Computed values

Calculations on neutral V_{Sc} in CaScCuSe₃ (space group P2₁/m) (24-atom simulation cell, with respect to the elemental phases) with DFT (PBEsol) yield a defect formation energy of 6.16 eV.
With PET-OMat-S (machine-learned potential), we obtain for neutral V_{Bi} (6-fold site) in a sheet of bismuth telluride (30-atom supercell, Bi-rich conditions) a defect formation energy of 1.89 eV.
Calculations on neutral V_{Al} (9-fold site) in CoAl₅ (space group I4/mcm) (24-atom supercell, Al-rich conditions) with PET-OMat-S (machine-learned potential) yield a defect formation energy of 1.35 eV.
With r2SCAN+SOC, we obtain for neutral Nᵢ in Zr₄C₃P (space group R3̄m) (32-atom simulation cell, with respect to the elemental phases) (remark: doubtful: it includes the strain energy of another functional's geometry) a defect formation energy of 1.81 eV.
With DFT (PBEsol), we obtain for a neutral In interstitial in LaAu3In4 (space group P4/mmm) (32-atom cell, from the pure elements) a defect formation energy of 1.24 eV.
With r2SCAN+D3(BJ)-ATM, we obtain for neutral V_{Ta} in TaNb₆In (space group Pm3̄) (32-atom simulation cell, with respect to the elemental phases) (remark: doubtful: it includes the strain energy of another functional's geometry) a defect formation energy of 3.65 eV.
Calculations on neutral Nb_{W} in Nb₅WC₃ (space group P3m1) (36-atom simulation cell, with respect to the elemental phases) with SOGGA11 (remark: doubtful: it includes the strain energy of another functional's geometry) yield a defect formation energy of -0.73 eV.
With r2SCAN+rVV10, we obtain for neutral V_{B} in GaAlBN₃ (space group Cc) (36-atom simulation cell, with respect to the elemental phases) (remark: doubtful: the cell, or its vacuum, may be too small for this result) a defect formation energy of 7.81 eV.
Calculations on neutral Vac_{Ta} (next to 1 Au, 3 Ta and 12 V) in Ta₃V₈Au (space group P3m1) (36-atom simulation cell, with respect to the elemental phases) with r2SCAN meta-GGA yield a defect formation energy of 5.28 eV.
Calculations on neutral V_{O} (site 2 of 2) in IrAl₂O₆ (space group P4₂/mnm) (36-atom simulation cell, with respect to the elemental phases) with MACE-MPA-0 (machine-learned potential) yield a defect formation energy of 2.16 eV.
With MACE-MPA-0 (machine-learned potential), we obtain for neutral V_{Se} (site 4 of 5) in SnPt₄Se₁₀ (space group P3̄m1) (45-atom simulation cell, with respect to the elemental phases) (remark: doubtful: it includes the strain energy of another functional's geometry) a defect formation energy of 1.52 eV.
Calculations on neutral V_{Ag} (site 1 of 2) in Ag₄GeSb₃Te₈ (space group R3̄m) (32-atom simulation cell, with respect to the elemental phases) with r2SCAN meta-GGA yield a defect formation energy of 0.14 eV.
Calculations on neutral Zr_{Ir} in Zr₄IrGa (space group P4/mcc) (24-atom simulation cell, with respect to the elemental phases) with HSE06 hybrid DFT (remark: doubtful: it includes the strain energy of another functional's geometry) yield a defect formation energy of 3.54 eV.
With TM, we obtain for neutral V_{Cu} in PdCu₂In (space group P4/mmm) (32-atom simulation cell, with respect to the elemental phases) (remark: doubtful: it includes the strain energy of another functional's geometry) a defect formation energy of 0.81 eV.
Calculations on neutral V_{Ge} in GeSi₂ (space group P6₃/mmc) (36-atom supercell, Si-rich conditions) with r2SCAN meta-GGA yield a defect formation energy of 2.90 eV.
With PET-MAD-S 1.6 (machine-learned potential), we obtain for neutral V_{Ca} in Ca₂GaBi₄ (space group I4/mmm) (28-atom simulation cell, with respect to the elemental phases) a defect formation energy of 2.57 eV.
Calculations on a neutral Sn vacancy in Pd2CuSn (space group P4/mmm) (32-atom cell, from the pure elements) with PET-OMat-S (machine-learned potential) yield a defect formation energy of 1.84 eV.
With DFT (PBEsol), we obtain for neutral Br_{Ca} in potassium calcium bromide (space group R3̄) (30-atom simulation cell, with respect to the elemental phases) a defect formation energy of 7.92 eV.
With HSE06 hybrid DFT, we obtain for a neutral Zr vacancy in NaBiZr2O6 (space group C2/m) (30-atom cell, from the pure elements) a defect formation energy of 11.12 eV.
Calculations on neutral V_{Ge} in Sc₄GeSe₃ (space group I4/mmm) (32-atom simulation cell, with respect to the elemental phases) with HSE06 hybrid DFT (remark: doubtful: it includes the strain energy of another functional's geometry) yield a defect formation energy of 3.10 eV.
With r2SCAN+D3(BJ)-ATM, we obtain for a neutral H interstitial in Mo5RuPtAl (space group Pmm2) (32-atom cell, from the pure elements) (remark: doubtful: it includes the strain energy of another functional's geometry) a defect formation energy of 0.48 eV.
With DFT-LDA, we obtain for neutral V_{Cd} in wurtz-stannite Li₂CdGeS₄ (32-atom simulation cell, with respect to the elemental phases) (remark: doubtful: it includes the strain energy of another functional's geometry) a defect formation energy of 4.56 eV.
With AM05, we obtain for neutral V_{Sb} in skutterudite BaFe₄Sb₁₂ (34-atom simulation cell, with respect to the elemental phases) (remark: doubtful: it includes the strain energy of another functional's geometry) a defect formation energy of 3.05 eV.
With rVV10, we obtain for neutral V_{Te} (site 1 of 3) in Mo₂Re₂S₅Te₃ (space group Pm) (48-atom simulation cell, with respect to the elemental phases) a defect formation energy of 0.96 eV.